Calculated properties

TiN (Fm-3m), ordered alloy with Co substituting for 1 of 8 Ti atoms, neutral Ti7CoN8 cell of symmetry Fm-3m, in tension along [100], other stresses relaxed by DFT (r2SCAN) → interatomic distance of the most elongated Co-N neighbor pair at 0% strain in tension 2.159 Å, interatomic distance of the most elongated Co-N neighbor pair at 1% strain in tension 2.185 Å, interatomic distance of the most elongated Co-N neighbor pair at 2.5% strain in tension 2.226 Å, interatomic distance of the most elongated Co-N neighbor pair at 5% strain in tension 2.295 Å, interatomic distance of the most elongated Co-N neighbor pair at 7.5% strain in tension 2.365 Å, interatomic distance of the most elongated Co-N neighbor pair at 10% strain in tension 2.436 Å